Simulation summary

When ordered Ge0.5Si0.5O2 (space group P222_1, No. 17) is calculated with SCAN, the theoretical band gap is 5.28 eV.

We ran HSE06 on KGaS2 (space group I4/mcm, No. 140) and found that its theoretical band gap is 4.06 eV.

We ran HSE06 on NbW3 (space group Immm, No. 71) (at 2 GPa) and found that its theoretical band gap is 0.00 eV.

When Ga4AlAs3N2 (space group C2, No. 5) is calculated with PBEsol, the theoretical band gap is 0.39 eV.

When B2 ScRu is calculated with HSE12s, the theoretical band gap is 0.00 eV.

When Hf2RuN3 (space group Immm, No. 71) is calculated with HSE06, the theoretical band gap is 0.00 eV.

We ran HSE06+D3(BJ) on W2C3 (space group P6_3/mmc, No. 194) (on the lattice of W2N3) and found that its theoretical band gap is 0.00 eV.

When AlBN2 (space group R3m, No. 160) (+0.8% uniaxial strain along [0001]) is calculated with M11, the theoretical band gap is 9.64 eV.

We ran r2SCAN on GaBAs2 (space group R3m, No. 160) (at 5 GPa) and found that its theoretical band gap is 0.52 eV.

We ran HISS on BaMgAg2Zn (space group Imm2, No. 44) and found that its theoretical band gap is 0.00 eV.

When Ge2BiGaSe5 (space group Cm) is calculated with evGW0@r2SCAN, the theoretical band gap is 0.97 eV.

We ran r2SCAN0 on ordered AlAs0.6Sb0.4 (space group Imm2, No. 44) (+3% biaxial strain in the (001) plane) and found that its theoretical band gap is 2.33 eV.

When K2Zn2AsSb (space group P-6m2, No. 187) is calculated with PBEsol, the theoretical band gap is 0.00 eV.

We ran GAM on GaAl3P2Sb2 (space group R3m, No. 160) and found that its theoretical band gap is 0.00 eV.

When Ca2YS3 (space group P-3m1, No. 164) (+1.5% uniaxial strain along [0001]) is calculated with HSE06, the theoretical band gap is 0.00 eV.

We ran HSE06+D3 on Hf3Se2S3Te (space group P1, No. 1) and found that its theoretical band gap is 1.15 eV.